First-principles data

Crystal, Symmetry, System, Theory, Remark, Result
Y3Al9N2, No. 164, at the lattice parameters of Al9In3N2, DFT-HSE06, -, calculated band gap 0.0 eV
Cd3BaO4, No. 65, -, DFT-HSE06, -, calculated smallest direct gap 0.986 eV
Pd14PtFe, No. 38, -, DFT-PBEsol, -, volume 14 Å³ per atom
TiFe3PtNi, Pm, on the lattice of MnFe3PtNi, LAK, doubtful, density of states within about 0.2 eV of the Fermi level 0.517 states/eV per atom; spin polarisation near the Fermi level -44.56 %; largest spin moment on one atom 2.796 μB
Sn2AgCo, No. 164, at the lattice parameters of CoCuSn2, rSCAN, -, density of states within about 0.2 eV of the Fermi level 0.517 states/eV per atom; mean Fermi velocity 6.667 10⁵ m/s
CoIn2TiO6, R3, -, CHGNet 0.3.0 (machine-learned potential), -, volume 12 Å³ per atom
SnAg5Sb, No. 123, -, SevenNet-0 (machine-learned potential), doubtful: it relaxed to a cell whose proportions differ from the given one's by over 8%; without LO-TO splitting, highest zone-center phonon frequency 126 cm⁻¹
Ta3Hf3Si4, No. 38, -, LAK, -, density of states within about 0.2 eV of the Fermi level 0.278 states/eV per atom
ZrTeS2, No. 6, (001)-plane biaxial strain: +3%, r2SCAN+D3(BJ), -, longest distance from S to its first shell of neighbours 3.324 Å; strain normal to the (001) plane -2.134 %
langasite-type Sr3Fe3Si2NbO14, -, ++− spin pattern, DFT-HSE06, -, calculated band gap 4.1 eV
ZrSnGe2O8, No. 111, -, MACE-MPA-0 (machine-learned potential), without LO-TO splitting, highest zone-center phonon frequency 780 cm⁻¹
Ru6PtNi2, P-3m1, at 1.5 GPa, DFT (LDA), -, density of states within about 0.2 eV of the Fermi level 1.277 states/eV per atom